DFT results

Ga2Al2PAs3 (Cm), neutral Al vacancy (next to 2 As and 2 P), 32-atom cell
functional: r²SCAN
average outward displacement of the defect's nearest neighbors: -0.062 Å
maximum host-atom displacement Δr_max: 0.111 Å

TlCdZrF7 (Cmcm), neutral Tl vacancy, 40-atom cell, chemical potentials of the pure elements
functional: MS0
remark: doubtful: it includes the strain energy of another functional's geometry
ΔEf: 3.43 eV

(010)-oriented MnFe3Co surface (Imm2), thickness t = 5.2 Å
functional: MEAM (force field)
specific surface energy: 2.19 J/m2

PtRh2S4 (I41/amd), Se replacing S, substituted fraction x = 1/16
functional: r2SCAN+SOC
density of states within about 0.4 eV of the Fermi energy: 0.508 states/eV per atom